First-principles data

Task: estimate the HSE06+MBD-FI (on r²SCAN+rVV10's structures) result for IrNb$_{9}$S$_{20}$ [P$\bar{1}$] (scheme: MBD-FI, parts: layers).
Answer: exfoliation energy in HSE06+MBD-FI 19.3 meV/Å²

Q: What does r²SCAN+rVV10 give for a neutral Te vacancy in AgCuHgSnTe4 [I-4]?
A: The change of the net moment by a vacancy is 0.00 μB.

Task: estimate the r2SCAN meta-GGA result for the (101) face of Ba$_{2}$Si$_{3}$O$_{8}$ [P2$_{1}$].
Answer: surface energy 0.99 J/m²

Q: What does the study of adsorption in HSE06 (starting from r²SCAN's structures) give for the (001) face of TaNiP$_{2}$ [Pnma]?
A: The adsorption energy of COOH by HSE06 is -0.74 eV, the adsorption energy of COOH less that of HCOO by HSE06 is 0.255 eV and the adsorption energy of HCOO by HSE06 is -0.99 eV.

Q: What does r2SCAN meta-GGA give for NbWB [Cmcm]?
A: The density is 12.34 g/cm³, the energy above competing phases is 19 meV/atom, the cohesive energy is 7.41 eV/atom and the states at Fermi level is 0.30 per eV per atom.

Task: estimate the r²SCAN+rVV10 result for AuVP2Se6 [P1] (remark: with spin-orbit coupling).
Answer: energy above competing phases 34 meV/atom

Task: estimate the HSE06 hybrid DFT result for SmHO [F$\bar{4}$3m] (remark: 4f levels left out).
Answer: calculated band gap 4.72 eV

Q: What does r²SCAN, against HSE06's band edges give for Ga$_\text{Ge}$ in scheelite-type HfGeO$_{4}$?
A: The defect's acceptor level, above the valence-band top is 1.10 eV, the defect's classical barrier to capture is 3.45 eV and the peak energy of the acceptor's emission is 3.97 eV.

Task: estimate the r2SCAN meta-GGA result for a dilute F impurity in ZnTi$_{3}$N$_{2}$ [P6$_{3}$/mmc].
Answer: heat of solution of F on N's site -2.58 eV, heat of solution of F on N's site at saturation 2.11 eV and change of volume by one atom of F on N's site 1.0 Å³

Task: estimate the r2SCAN meta-GGA result for ScPd$_{2}$Si [Pnma].
Answer: shear modulus 57 GPa and Young's modulus 152 GPa

Q: What does DFT (PBEsol) give for LaNbSi [P4/nmm]?
A: The mean energy of a set of vacancies is 2.61 eV.

Task: estimate the r²SCAN, against HSE06's band edges result for Mn$_\text{Si}$ in high-temperature BaSiO$_{3}$.
Answer: defect's donor level, below the conduction-band bottom 3.92 eV, defect's acceptor level, above the valence-band top 3.32 eV and defect's deepest level, from the nearer band edge 3.06 eV

Task: estimate the r²SCAN+rVV10 result for La$_{2}$MgAl$_{7}$ [P$\bar{4}$m2].
Answer: net magnetic moment 0.00 μB per atom

Task: estimate the r²SCAN+rVV10 result for the (131) surface of CsAgZrTe3 [Cmcm].
Answer: surface energy 0.42 J/m²

Q: What does r2SCAN meta-GGA give for NaSr3RuO6 [R-3c]?
A: The bulk modulus is 104 GPa.

Q: What does r2SCAN meta-GGA give for the (0001) face of Hf$_{2}$AuAl$_{3}$ [R$\bar{3}$m]?
A: The surface energy is 1.85 J/m².